With r²SCAN+D3(BJ), we obtain for Ta2ZnBrCl5 in Cm an atomic volume of 21.0 Å³ per atom. With DFT-HSE06, we obtain for hexagonal hafnium chromium arsenide HfCrAs in No. 189 an atomic volume of 15.3 Å³ per atom. Calculations on MgCdTeS in Cm with SOGGA yield an atomic volume of 28.1 Å³ per atom. With DFT (LDA), we obtain for tetragonal BiSbV2O8 in No. 82 an atomic volume of 11.9 Å³ per atom. With EAM (force field), we obtain for ZrAu3 in Pmmn (remark: doubtful: it relaxed to a cell whose proportions differ from the given one's by over 8%) an atomic volume of 19.2 Å³ per atom. Calculations on tetragonal Rb2WClBr5 in No. 107 with PET-MAD-S 1.6 (machine-learned potential) yield an atomic volume of 31.2 Å³ per atom. Calculations on monoclinic scandium molybdenum nitride Sc5MoN6 in No. 12 with DFT-r2SCAN yield an atomic volume of 11.0 Å³ per atom. Calculations on trigonal IrPt2 intermetallic in No. 164 with DFT-r2SCAN yield an atomic volume of 14.9 Å³ per atom. Calculations on GaAl3P2As2 in Amm2 with GFN1-xTB (tight binding) yield an atomic volume of 21.8 Å³ per atom. With rev-vdW-DF2, we obtain for triclinic W3Se4STe in No. 1 an atomic volume of 21.1 Å³ per atom. With PET-OMAD-S (machine-learned potential), we obtain for orthorhombic Ba3Pd3Ga2SiGe6 in No. 42 an atomic volume of 21.0 Å³ per atom. With DFT-r2SCAN, we obtain for tetragonal ScAu4 intermetallic in No. 87 an atomic volume of 17.7 Å³ per atom. With DFT-PBEsol, we obtain for tetragonal cesium strontium chloride an atomic volume of 34.1 Å³ per atom. Calculations on monoclinic indium gallium phosphide InGa2P3 in No. 12 with PET-OMAD-S (machine-learned potential) yield an atomic volume of 21.8 Å³ per atom. Calculations on tetragonal Ir2PtAl3 intermetallic in No. 123 with PET-OMat-S (machine-learned potential) yield an atomic volume of 14.1 Å³ per atom. Calculations on monoclinic Ba8AuIn2 intermetallic in No. 12 with DFT-r2SCAN yield an atomic volume of 44.9 Å³ per atom.